DFT results

compound, symmetry, system, functional, result
SbVS4, P-6m2, -, PBE+D3(BJ), net magnetization 0.1 μ_B/atom
ordered Hf₀.₂₅Ti₀.₇₅O₂, P2, +1.5% equibiaxial strain in (001), GFN1-xTB (tight binding), volume 10 A^3/atom